crystal	space group	system	functional	remark	result
NiZr4S8	C2/m	-	r²SCAN	-	lattice constant a 11.52 Å; lattice constant b 7.281 Å; lattice constant c 8.521 Å
AlLa2Si2	P4/mbm	V_Al⁰ defect, 30-atom host supercell, chemical potentials taken from the elemental phases	r²SCAN	-	defect formation energy 1.16 eV
Mo2WTaS8	Pm	W_Mo⁰ defect (site 2 of 2), 24-atom host supercell, chemical potentials taken from the elemental phases	optB88-vdW	doubtful: it includes the strain energy of another functional's geometry	defect formation energy 0.13 eV
Cd5MgTe6	P-4m2	-	DD-r2SCANH	-	computed widest gap near the Fermi level 2.117 eV; computed gap between filled and empty levels 2.117 eV